DFT results

Pm-3m SmRh(110) on P21/c As2S3(010)
functional: r2SCAN+rVV10
remark: this method failed a lab check: work of separation
work of separation W_sep: 2.13 J/m2

antimony trisulfide (101) [Pnma]/barium titanate (100) [P4mm]
functional: r2SCAN+rVV10
work of separation W_sep: 0.617 J/m2
minimum distance across the interface d_min: 2.14 Å
interfacial dipole: 1.07 eV

Pn-3m Cu2O(111) on P63/m Ba4Ta2O9(0001)
functional: r2SCAN+rVV10
work of separation W_sep: 1.50 J/m2
minimum distance across the interface d_min: 1.88 Å
interfacial dipole: 3.16 eV

Sb2Te(0001) [P-3m1]/strontium metasilicate (10-1) [C2/c]
functional: r2SCAN+rVV10
remark: this method failed a lab check: work of separation
work of separation W_sep: 0.339 J/m2